Q: What does PBEsol give for AsCd2Sb3Si2 (space group C2, monoclinic)?
A: The V/N is 28.1 Å3/atom.

Q: What does MGGAC give for Be3MgS3Se (space group P3m1, trigonal)?
A: The calculated band-gap energy is 4.09 eV.

Task: estimate the revTPSS result for N3VZr2 (space group Immm, orthorhombic).
Answer: density of states within about 0.2 eV of the Fermi energy 0.415 states/eV per atom, degree of spin polarisation around EF 27.71 % and largest atomic spin magnetic moment 1.692 Bohr magnetons

Task: estimate the optB88-vdW result for CdSb2Sn (space group I-42d, tetragonal) (-1.2% isotropic strain within the (100) plane).
Answer: calculated band-gap energy 0.00 eV